Calculated properties

| compound | system | functional | remark | enthalpy change from the free reactants at 298 K [kJ mol⁻¹] |
|---|---|---|---|---|
| reactant-side complex of gas-phase oxygen transfer Ru(CO)3 + N2O → RuO(CO)3 + N2 | singlet | PBE0-D3(BJ)//ωB97X-D3(BJ) | not checked against measurements | -87.8 |
| reactant complex of the gas-phase abstraction Ru(cod)(CO)3 + CH3 → Ru(cyclo[CH2CH2CHCHCH2CHCHCH])(CO)3 + CH4 | doublet; cod: 1,5-cyclooctadiene | ωB97M-V//ωB97X-D3(BJ) | not checked against measurements | -4.7 |
| the reactant complex of the gas-phase ligand exchange PtH(CH3)(cod) + BH3 → PtH2(cod) + BH2CH3 | singlet; cod: 1,5-cyclooctadiene | PBE0-D3(BJ)//ωB97X-D3(BJ) | not checked against measurements | -129.2 |
| pre-reaction complex of the gas-phase insertion MoBr4 + SiH2 → Mo(SiH2Br)Br3 | triplet | PBE0-D3(BJ)//ωB97X-D3(BJ) | not checked against measurements | -119.8 |
| product complex (PC) for Ni(CH2CHCH2)2 + CH3CH2OH → Ni(CH2CHCH2)(CH3CH2O) + CH3CHCH2 (protolysis, gas phase) | singlet | PW6B95-D3(BJ)//ωB97X-D3(BJ) | not checked against measurements | -9.5 |
| intermediate of the gas-phase protolysis Ir(hfac)(CO)2 + HI → IrI(CO)2 + Hhfac | singlet, whose only reacting bonds are the old Ir-O and the new Ir-I; Hhfac: hexafluoroacetylacetone (enol), hfac: hexafluoroacetylacetonate | ωB97M-V//ωB97X-D3(BJ) | not checked against measurements | -73.9 |
| prereaction complex for the ligand exchange WH2(O)F2(g) + SiH4(g) → WH3(O)F(g) + SiH3F(g) | singlet | ωB97M-V//ωB97X-D3(BJ) | not checked against measurements | -7.1 |
| reactant complex of the gas-phase abstraction MoHCp(CO)3 + Cl → MoCp(CO)3 + HCl | doublet | r²SCAN-D4//ωB97X-D3(BJ) | not checked against measurements | -113.0 |
| intermediate of the gas-phase protolysis Ru(C2H5)Cp(CO)2 + H2O2 → Ru(OOH)Cp(CO)2 + C2H6 | singlet, in which the incoming O or N is bound to a CO's carbon | PBE0-D3(BJ)//ωB97X-D3(BJ) | not checked against measurements | 14.5 |
| the product complex of the gas-phase protolysis Ir(acac)(CO)2 + PH3 → Ir(PH2)(CO)2 + Hacac | singlet; Hacac: acetylacetone (enol), acac: acetylacetonate | PW6B95-D3(BJ)//ωB97X-D3(BJ) | not checked against measurements | 22.7 |
| product complex for the gas-phase abstraction reaction Zn(C2H5)2 + NH2 → Zn(C2H4)(C2H5) + NH3 | doublet | ωB97M-V//ωB97X-D3(BJ) | not checked against measurements | -103.7 |
| the reactant complex of the gas-phase reaction HfCp2Cl2 + Si(OSiH3)3 → HfCp2Cl + SiCl(OSiH3)3 | doublet; second reactant: a molecular model of an E′ centre, which is a threefold Si with an unpaired electron; surface modeled: silica | r²SCAN-D4//ωB97X-D3(BJ) | not checked against measurements; strong spin-orbit coupling is left out | -27.1 |
| intermediate complex in the ligand exchange Ta(CH3)2Br3 + Al(CH3)3 → Ta(CH3)3Br2 + Al(CH3)2Br in the gas phase | singlet, with both the old and the new bonds | r²SCAN-D4//ωB97X-D3(BJ) | not checked against measurements | -25.9 |
| Si(OCH3)3(OH)···H2O precursor complex on the gas-phase protolysis pathway to Si(OCH3)2(OH)2 + CH3OH | singlet | r²SCAN-D4//ωB97X-D3(BJ) | not checked against measurements | -33.1 |
| product complex of the gas-phase abstraction Ir(Me-amd)(CO)2 + O → Ir(CH3NC(CH3)NCH2)(CO)2 + OH | triplet; Me-amd: N,N'-dimethylacetamidinate | ωB97M-V//ωB97X-D3(BJ) | not checked against measurements | -181.3 |
| product complex of the gas-phase protolysis Rh(hfac)(CO)2 + HCl → RhCl(CO)2 + Hhfac | singlet; Hhfac: hexafluoroacetylacetone (enol), hfac: hexafluoroacetylacetonate | PW6B95-D3(BJ)//ωB97X-D3(BJ) | not checked against measurements | -7.8 |